1. Ta2AlC (tantalum aluminum carbide) (space group P6_3/mmc, hexagonal), Fe_i defect: r2SCAN meta-GGA atomic magnetic moment of iron 1.93 Bohr magnetons, defect relaxation volume 9.1 Å3, nearest Fe–Al separation 2.24 Å, nearest Fe–Ta separation 2.60 Å